{"compound": "glassy GaF3", "system": "ligand transfer F* + TiCl4 → Cl* + TiFCl3, which hands Cl to a top Ga atom (originally bonded to 5 F), 1.39 nm² slab cell", "method": "RPBE//r2SCAN+rVV10", "remark": "not checked against measurements; one site of one small amorphous model", "lowest bound-state energy found, referenced to the separated reactants [eV]": -0.72, "energy of the separated products relative to the most strongly bound state found [eV]": 0.14}